Computed values

formula; symmetry; system; theory; remark; lowest optical phonon at the zone centre (negative if imaginary) [cm⁻¹]
ordered CuI0.25Cl0.75; No. 215; biaxially strained by -3% in the (111) plane; DFT (LDA); -; 47.06
AgBr (silver bromide); No. 216; biaxially strained by +0.5% in the (001) plane; DFT-PBE; -; 95.08
Hf4Cu3SnO12; No. 204; -; MACE-MPA-0 (machine-learned potential); -; -77.80
GeVCSn; No. 156; -; PET-OMat-S (machine-learned potential); not the ground state; 48.66
Hf2AgScO6; No. 121; -; PET-OMat-S (machine-learned potential); -; -231.1
Cd2SeTe; R3m; -; PET-OMAD-S+D3(BJ) (machine-learned potential); -; 23.90
geikielite (magnesium titanate); -; P = 10 GPa; DFT-PBEsol; -; 235.9
CdBaAsF; No. 129; uniaxially strained by +3% along [001], zero transverse strain; DFT-PBEsol; -; 52.38